According to SCAN, TaSbNbVO10 in Pm (remark: doubtful: it includes the strain energy of another functional's geometry) has a ΔH_mix relative to Ta2NbVO10 (Pm) and Sb2NbVO10 (Pm) of 1.888 meV per atom.